Computed values

Task: estimate the r2SCAN result for the (101) surface of GdRu2Ge2 [I4/mmm] (ending in Ge over Ru).
Answer: surface energy σ 1.95 J/m^2

Q: What does r2SCAN give for orthorhombic Tb2Ni2In(110) [Cmmm] (top layer Tb, then Ni)?
A: The surface energy σ is 1.47 J/m^2.

Task: estimate the r2SCAN+rVV10 result for hexagonal RbYTe2(10-10) [P6_3/mmc] (top layer Rb (out of RbTe2), then 2 Te (out of RbTe2) and 2 Y).
Answer: surface energy σ 0.46 J/m^2

Task: estimate the r2SCAN result for tetragonal La5Si4(100) [P4_12_12] (top layer Si, then La, La and 2 La).
Answer: surface energy σ 1.03 J/m^2

Task: estimate the r2SCAN result for monoclinic GdBiO4(010) [C2/c] (top layer 2 O, then Gd).
Answer: surface energy σ 0.97 J/m^2

Q: What does r2SCAN give for cubic CaPtSi(100) [P2_13] (top layer Si, then Ca)?
A: The surface energy σ is 1.37 J/m^2.

Q: What does r2SCAN give for monoclinic KBiP2S6(10-1) [P2_1] (top layer S, then 2 S)?
A: The surface energy σ is 0.14 J/m^2.

Q: What does r2SCAN+U give for monoclinic Nb9WO25(10-1) [C2] (top layer half a layer of O, then NbO)?
A: The surface energy σ is 0.98 J/m^2.